Calculated properties

1. amorphous SiO2 with 4.1 Si-CH3 per nm², one impact of a neutral 5 eV H atom, incident along the normal, aimed at a point 0.1 Å from the highest Si atom, on a line that passes 1.28 Å from H 1.7 Å above the top and 1.40 Å from C 0.8 Å above the top, slab at 0 K, at the moment of the greatest force on the projectile: r2SCAN molecular dynamics (remark: one trajectory, not a mean; a learned potential made the glass) F_projectile 14.1 eV/Å, nearest-neighbour projectile–Si separation d_NN 1.17 Å, signed depth of the projectile from the uppermost host atom (positive downward) -0.66 Å, E_kin of the projectile 0.79 eV
2. Si(100)-(2×1), with one F on each dimer atom, one impact of a neutral 50 eV Ar atom, incident along the normal, aimed at a point 0.1 Å from the middle of the widest gap between the top atoms, on a line that passes 1.89 Å from Si 1.2 Å below the top and 0.15 Å from Si 2.5 Å below the top, slab at 0 K, at the moment of the greatest force on the projectile: r2SCAN molecular dynamics (remark: one trajectory, not a mean) F_projectile 68.4 eV/Å, nearest-neighbour projectile–Si separation d_NN 1.38 Å, E_kin of the projectile 17.65 eV